Calculated properties

DFT-r2SCAN gives WPd5Te (P4/mmm) a density of states within about 0.4 eV of the Fermi level of 0.800 states/eV per atom.
PET-OMat-S (machine-learned potential) gives MnGe (Pm-3m) (remark: doubtful: the cell is unstable against strain in DFT) a shear modulus (Hill average) of 29.77 GPa, a Young's modulus (Hill average) of 84.34 GPa, an elastic constant C11 of 213.4 GPa, an elastic constant C12 of 145.5 GPa, an elastic constant C44 of 27.26 GPa and a Poisson's ratio (Hill average) of 0.416.
PET-MAD-S 1.6 (machine-learned potential) gives Pb2Si2CGe3 (Cmm2) a volume of 23 Å³ per atom.
r²SCAN+rVV10 gives TaNbZr2Se6Te2 (P3m1) a density of 6.558 g/cm³, a mean distance to the nearest neighbour of 2.678 Å, a lattice constant a of 3.688 Å, a lattice constant c of 50.97 Å and a mean distance from the Zr site to its 6 nearest neighbours of 2.674 Å.
MS1 predicts that Ga4S4SeTe (C2/m) (under 3 GPa pressure) has a density of states within about 0.2 eV of the Fermi level of 0.387 states/eV per atom.
PET-OMat-S (machine-learned potential) predicts that Nb2Fe7 (Fmmm) (remark: without LO-TO splitting) has a highest zone-center phonon frequency of 379 cm⁻¹.
WC gives Cr4SnS8 (F-43m) (parallel (FM) spin order) a largest spin moment on one atom of 2.637 μB.
PET-MAD-S 1.6 (machine-learned potential) gives In4B3P7 (Imm2) a lowest optical phonon at the zone centre (negative if imaginary) of 54.64 cm⁻¹.